Simulation summary

LC-ωPBE-D3(BJ)/SMD//B3LYP-D4 with no outer waters and a literature proton hydration energy run on aqueous half-reaction [Fe(C2H3O2)(H2O)5]²⁺ + e⁻ ⇌ [Fe(C2H3O2)(H2O)5]⁺, ligand, in any protonation state: acetate (remark: the same calculation in ωB97M-V/SMD missed its lab check; the method's mean absolute error on like measurements is 0.44 V) finished: standard redox potential (vs. SHE) = 1.43 V